First-principles data

reaction Ni(dmap)2(g) + 2 AlH(CH3)2(g) → Ni(s) + 2 Al(dmap)(CH3)2(g) + H2(g), dmap: 1-dimethylamino-2-propoxide by r2SCAN+rVV10//rev-vdW-DF2 (remark: this method missed its lab check, putting depositions too far uphill) → reaction energy (electronic) -5.17 eV, Gibbs reaction energy at 200 °C, all gases at 1 bar each -4.80 eV, Gibbs reaction energy at 300 °C, all gases at 1 bar each -4.75 eV, Gibbs reaction energy at 400 °C, all gases at 1 bar each -4.69 eV
Si diffusion along the symmetrical [1-10] tilt boundary (Σ = 3, (111) boundary plane) in face-centred cubic Rh by RPBE (remark: the same calculation in r2SCAN missed its lab check) → energy of Si in the substitutional position above its ground-state configuration there 0.00 eV, relative energy of the substitutional Si–vacancy pair on Rh sites, referenced to the most stable Si state there 1.43 eV
amorphous In-Zn-O with In:Zn = 5:1, O atom (of a hydroxyl; neighbours Zn at 1.98 Å (which has 4 O), Zn at 2.12 Å (5 O), In at 2.21 Å (6 O); H at 1.026 Å; 1.03 Å from the defect) at interstitial H (charge +1; as a hydroxyl; nearest metals Zn at 2.5 Å, Zn at 2.5 Å, In at 2.7 Å, In at 2.7 Å and In at 2.8 Å) by LAK ΔSCF on r2SCAN geometries (remark: a learned potential made the glass; without the cell's charged background, about 0.2 eV higher per unit of positive charge) → O 1s binding energy relative to the average for oxygen in the defect-free film 1.26 eV
F⁻-induced Si–O bond scission in the SiO2 model cluster Si(OSiH3)(OH)2-OSiH3 in water, with 2 extra explicit water molecules and 1 M etchant, via an associative route by ωB97M-V/SMD//B3LYP-D4 (remark: this method missed its lab check) → E_elec(RC) rel. to isolated reactants -62.5 kJ/mol, electronic energy of transition state 1 (silicon–fluorine bond formation) referenced to the infinitely separated reactants -52.7 kJ/mol, electronic energy of the intermediate (IM, adduct) relative to the separated-reactant asymptote -66.7 kJ/mol, second-step (Si–O bond scission) transition-state electronic energy relative to the reactants at infinite separation -21.0 kJ/mol, ΔE_elec of the product complex vs. separated reactants -48.0 kJ/mol